Calculated properties

formula; system; functional; remark; result
an extra Rh atom in amorphous Ru50Ta50; relaxed from the largest voids, mean over sites; PBEsol on r2SCAN geometries; "not checked against measurements; a learned potential made the glass; other atoms move most in some hops"; solution energy at the easiest hop's saddle against bulk Rh 0.87 eV
A-type La2O3; nearest-neighbor V_{La}–Ga_{La} pair, lowest-energy structure on the migration pathway; DFT-PBEsol; "a rival form or path lies close; not checked against measurements"; "lowest eigenvalue of the elastic dipole tensor in charge state -3, with the Fermi level at the VBM (positive for lattice expansion) -7.2 eV; elastic dipole P_mid (intermediate eigenvalue, positive for outward expansion of the crystal), charge -3, E_F = VBM -3.1 eV; P_max(q = -3, E_F = E_VBM), largest eigenvalue of the elastic dipole tensor (positive = expansion) 2.9 eV"
AlH(CH3) adsorbed on Al-terminated θ-CuAl2(001) precovered with 2.2 acac per nm²; 1.83 nm² cell, acac: acetylacetonate; optB88-vdW//rev-vdW-DF2; "the same calculation in rev-vdW-DF2 missed its lab check on clean surfaces; the surface itself rearranges; the layer has a lower arrangement that the search missed; the clean surface's cell may differ in width"; E_ads − E_ads(clean surface), positive if weaker -0.27 eV
isolated slab of 3 cation layers cut parallel to the (100) plane of β-Ga2O3 (space group C2/m); indices in the a, b, c = 12.2, 3.0, 5.8 Å setting, adsorbate-free; r2SCAN+rVV10; not checked against measurements; "⟨d_M–O⟩ for μ_3-O at the lower-E_vac surface 1.95 Å; Bader charge averaged over O sites bound to 3 cations on the face of lower vacuum level -1.27 e"